{"formula": "a 6-layer stack of MoS2 in AbA CaC AbA CaC AbA BcB stacking", "case": "sites lettered from the bottom, anions in capitals", "xc": "rev-vdW-DF2 with spin-orbit coupling", "remark": "not checked against measurements", "share of the valence band maximum on layer 6 from the bottom [%]": 8, "conduction band minimum relative to the vacuum above (at 0.56 of the way from Γ to K) [eV]": -4.704, "share of the conduction band minimum on layer 1 from the bottom [%]": 6, "share of the conduction band minimum on layer 2 from the bottom [%]": 23, "share of the conduction band minimum on layer 3 from the bottom [%]": 25, "share of the conduction band minimum on layer 4 from the bottom [%]": 30}